r2SCAN meta-GGA run on Zn₂SnO₄ (P₄₁₂₂) with Ge at 3.12% of the Zn positions and a dopant density of 7.7×10^20 cm^-3, periodic array of neutral dopants, site beside 6 O, at the undoped r2SCAN lattice, lowest competing form, moved to the site beside 4 O, site symmetry 2 (remark: not checked against measurements) finished: energy difference from the preferred form (site symmetry 2) = 0.11 eV, mean bond distance between the germanium atom and its first neighbours = 2.087 Å, smallest interatomic separation between Ge and its nearest neighbors (NN) = 2.010 Å, longest Ge nearest-neighbor bond length = 2.165 Å, deviation of the germanium position from the ideal site = 0.02 Å